Calculations on HfPtSi(001) (space group Pnma, #62) (t_film = 11.3 Å) with DFT (r2SCAN) (remark: doubtful: it includes the strain energy of another functional's geometry) yield a surface energy σ of 2.47 J/m^2.

Calculations on the (111) surface of NiSi2 (space group Fm-3m) (12.4 Å film) with DFT (LDA) (remark: doubtful: it includes the strain energy of another functional's geometry) yield a surface energy σ of 1.28 J/m^2.

Calculations on VNbO4(100) (space group Imm2, #44) (t_film = 4.0 Å) with r2SCAN+rVV10 (remark: doubtful: it includes the strain energy of another functional's geometry) yield a surface energy σ of 0.56 J/m^2.

Calculations on a (001) slab of sodium borohydride (NaBH4) (space group P42/nmc, #137) (t_film = 11.6 Å) with PET-OMat-S (machine-learned potential) yield a surface energy σ of 0.12 J/m^2.